Simulation summary

Ba-doped polar orthorhombic ZrO2 (Pca2₁) with Ba on 3.12% of cation sites and charge-compensating vacancies on 1.56% of O sites, εxx = εyy = -1% referred to the polar phase's (001) plane, this phase's own lowest-energy orientation, one SQS realization, Zr31BaO63 by LDA (remark: not checked against measurements) => relative energy with respect to the ferroelectric Pca2_1 film 0.0 meV per formula unit
vacancy-compensated Y-doped ZrO2 (monoclinic, P21/c) with 6.25% Y on cation sites and 1.56% vacancies on O sites, εxx = εyy = +1% referred to the polar phase's (001) plane, this phase's own lowest-energy orientation, one SQS realization, Zr30Y2O63 by r²SCAN (remark: not checked against measurements) => relative energy with respect to the ferroelectric Pca2_1 film -37.0 meV per formula unit
polar orthorhombic (Pca21) Hf0.5Zr0.5O2 with Ti on 6.25% of the cation sites, clamped to the polar phase's (001) plane at -2% biaxial strain, in its own lowest orientation, one quasi-random Hf15Zr15Ti2O64 cell by r²SCAN (remark: not checked against measurements) => relative energy with respect to the ferroelectric Pca2_1 film -16.6 meV per formula unit
tetragonal ZrO2 (P42/nmc), epitaxially strained to the (001) plane of the polar phase at -1% biaxial strain, in its own lowest-energy orientation by r²SCAN (remark: the same calculation in r2SCAN+rVV10 missed its lab check) => relative energy with respect to the ferroelectric Pca2_1 film 29.8 meV per formula unit
Ge-doped monoclinic ZrO2 (P21/c) with 6.25% of cation sites substituted, εxx = εyy = -1% referred to the polar phase's (001) plane, this phase's own lowest-energy orientation, one SQS realization, Zr30Ge2O64 by LDA (remark: not checked against measurements) => relative energy with respect to the ferroelectric Pca2_1 film -28.0 meV per formula unit
Al-doped polar orthorhombic HfO2 (Pca2₁) with Al on 6.25% of cation sites and charge-compensating vacancies on 1.56% of O sites, εxx = εyy = -2% referred to the polar phase's (111) plane, this phase's own lowest-energy orientation, one SQS realization, Hf30Al2O63 by GGA-PBEsol (remark: not checked against measurements; the polar phase is strongly distorted; the best-oriented polar phase is strongly distorted) => relative energy with respect to the ferroelectric Pca2_1 film 0.0 meV per formula unit
ZrO2 in the antipolar Pbca structure with a cation-site Ti doping level of 6.25%, εxx = εyy = -2% referred to the polar phase's (001) plane, this phase's own lowest-energy orientation, one SQS realization, Zr30Ti2O64 by HSE06 on r²SCAN+rVV10 geometries (remark: not checked against measurements) => relative energy with respect to the ferroelectric Pca2_1 film -24.1 meV per formula unit
vacancy-compensated Sr-doped ZrO2 (monoclinic, P21/c) with 3.12% Sr on cation sites and 1.56% vacancies on O sites, εxx = εyy = +2% referred to the polar phase's (111) plane, this phase's own lowest-energy orientation, one SQS realization, Zr31SrO63 by HSE06 on r²SCAN+rVV10 geometries (remark: not checked against measurements) => relative energy with respect to the ferroelectric Pca2_1 film -8.9 meV per formula unit
vacancy-compensated Y-doped Hf0.5Zr0.5O2 (monoclinic, P21/c) with 6.25% Y on cation sites and 1.56% vacancies on O sites, εxx = εyy = -2% referred to the polar phase's (001) plane, this phase's own lowest-energy orientation, one SQS realization, Hf15Zr15Y2O63 by r²SCAN+rVV10 (remark: not checked against measurements) => relative energy with respect to the ferroelectric Pca2_1 film -12.2 meV per formula unit
antipolar orthorhombic (Pbca) HfO2 with Mg on 3.12% of the cation sites and compensating vacancies on 1.56% of the O sites, clamped to the polar phase's (001) plane at 0% biaxial strain, in its own lowest orientation, one quasi-random Hf31MgO63 cell by LDA (remark: not checked against measurements) => relative energy with respect to the ferroelectric Pca2_1 film -14.0 meV per formula unit
monoclinic (P21/c) ZrO2 with Y on 6.25% of the cation sites and Ta on 6.25% of the cation sites, clamped to the polar phase's (001) plane at +2% biaxial strain, in its own lowest orientation, one quasi-random Zr28Y2Ta2O64 cell by r²SCAN+rVV10 (remark: not checked against measurements) => relative energy with respect to the ferroelectric Pca2_1 film -58.4 meV per formula unit
charge-compensated Gd-doped tetragonal ZrO2 (P42/nmc) with Gd on 6.25% of cation sites and vacancies on 1.56% of O sites, εxx = εyy = +1% referred to the polar phase's (111) plane, this phase's own lowest-energy orientation, one SQS realization, Zr30Gd2O63 by LDA (remark: the same calculation in r2SCAN+rVV10 missed its lab check) => relative energy with respect to the ferroelectric Pca2_1 film -17.5 meV per formula unit
antipolar orthorhombic (Pbca) Hf0.5Zr0.5O2 with Ga on 6.25% of the cation sites and compensating vacancies on 1.56% of the O sites, clamped to the polar phase's (001) plane at -2% biaxial strain, in its own lowest orientation, one quasi-random Hf15Zr15Ga2O63 cell by HSE06 on r²SCAN+rVV10 geometries (remark: not checked against measurements) => relative energy with respect to the ferroelectric Pca2_1 film -27.5 meV per formula unit
HfO2, orthorhombic, space group Pbcn (No. 60), epitaxially strained to the (001) plane of the polar phase at -2% biaxial strain, in its own lowest-energy orientation by RPA@r²SCAN on r²SCAN+rVV10 geometries (remark: not checked against measurements) => relative energy with respect to the ferroelectric Pca2_1 film 28.5 meV per formula unit
Pca2₁ ZrO2 with 6.25% Si on the cation sites, εxx = εyy = -2% referred to the polar phase's (001) plane, this phase's own lowest-energy orientation, one SQS realization, Zr30Si2O64 by LDA (remark: not checked against measurements) => relative energy with respect to the ferroelectric Pca2_1 film 0.7 meV per formula unit
Sr-doped polar orthorhombic HfO2 (Pca2₁) with Sr on 3.12% of cation sites and charge-compensating vacancies on 1.56% of O sites, εxx = εyy = 0% referred to the polar phase's (111) plane, this phase's own lowest-energy orientation, one SQS realization, Hf31SrO63 by GGA-PBEsol (remark: not checked against measurements) => relative energy with respect to the ferroelectric Pca2_1 film 0.0 meV per formula unit
monoclinic (P21/c) Hf0.5Zr0.5O2 with La on 6.25% of the cation sites and compensating vacancies on 1.56% of the O sites, clamped to the polar phase's (001) plane at +3% biaxial strain, in its own lowest orientation, one quasi-random Hf15Zr15La2O63 cell by LDA (remark: not checked against measurements) => relative energy with respect to the ferroelectric Pca2_1 film -76.8 meV per formula unit
Ce-substituted Hf0.5Zr0.5O2 with the tetragonal P42/nmc structure and an Ce cation fraction of 6.25%, εxx = εyy = 0% referred to the polar phase's (001) plane, this phase's own lowest-energy orientation, one SQS realization, Hf15Zr15Ce2O64 by HSE06 on r²SCAN+rVV10 geometries (remark: the same calculation in r2SCAN+rVV10 missed its lab check) => relative energy with respect to the ferroelectric Pca2_1 film 47.8 meV per formula unit
antipolar orthorhombic (Pbca) HfO2 with Ce on 6.25% of the cation sites, clamped to the polar phase's (001) plane at -3% biaxial strain, in its own lowest orientation, one quasi-random Hf30Ce2O64 cell by r²SCAN+rVV10 (remark: not checked against measurements) => relative energy with respect to the ferroelectric Pca2_1 film -90.4 meV per formula unit
charge-compensated Al-doped tetragonal Hf0.5Zr0.5O2 (P42/nmc) with Al on 6.25% of cation sites and vacancies on 1.56% of O sites, εxx = εyy = 0% referred to the polar phase's (001) plane, this phase's own lowest-energy orientation, one SQS realization, Hf15Zr15Al2O63 by r²SCAN+rVV10 (remark: this method missed its lab check; the tetragonal cell is distorted, and is tetragonal only on average) => relative energy with respect to the ferroelectric Pca2_1 film 13.8 meV per formula unit
Hf0.5Zr0.5O2 in the antipolar Pbca structure with a cation-site Ge doping level of 6.25%, εxx = εyy = -2% referred to the polar phase's (001) plane, this phase's own lowest-energy orientation, one SQS realization, Hf15Zr15Ge2O64 by r²SCAN+rVV10 (remark: not checked against measurements) => relative energy with respect to the ferroelectric Pca2_1 film -12.4 meV per formula unit
tetragonal Hf0.5Zr0.5O2 (P42/nmc), εxx = εyy = -2% referred to the polar phase's (111) plane, this phase's own lowest-energy orientation, one SQS realization, Hf16Zr16O64 by LDA (remark: the same calculation in r2SCAN+rVV10 missed its lab check; the tetragonal cell is distorted, and is tetragonal only on average) => relative energy with respect to the ferroelectric Pca2_1 film 20.4 meV per formula unit
vacancy-compensated Ca-doped Hf0.5Zr0.5O2 (monoclinic, P21/c) with 3.12% Ca on cation sites and 1.56% vacancies on O sites, εxx = εyy = -2% referred to the polar phase's (001) plane, this phase's own lowest-energy orientation, one SQS realization, Zr16Hf15CaO63 by r²SCAN+rVV10 (remark: not checked against measurements) => relative energy with respect to the ferroelectric Pca2_1 film -20.6 meV per formula unit
HfO2 + 3.12 at.% Ca (cation basis), orthorhombic Pbca, antipolar, with 1.56% of O sites empty to balance the dopant charge, εxx = εyy = -2% referred to the polar phase's (111) plane, this phase's own lowest-energy orientation, one SQS realization, Hf31CaO63 by r²SCAN (remark: not checked against measurements) => relative energy with respect to the ferroelectric Pca2_1 film -21.8 meV per formula unit